- Sn3SiGe (#6): optB88-vdW (remark: doubtful: it includes the strain energy of another functional's geometry) ΔE_mix vs. Cm Sn3Ge2 and Cm Sn3Si2 1.951 meV atom⁻¹